First-principles data

According to HSE06+D3, C$_{13}$H$_{10}$N$_{4}$O$_{5}$ (#5) (+3% biaxial strain in (010), no Poisson relaxation) has a theoretical smallest direct gap of 3.149 eV, an E$_{strain}$ of 0.910 meV atom⁻¹ and a half-trace of the in-plane stress tensor (compression negative) of 0.880 GPa.
According to MN15, Ga$_{3}$Al$_{2}$P$_{4}$Sb (#44) (under biaxial strain of +1.5% in the (001) plane) has a theoretical smallest direct gap of 2.859 eV.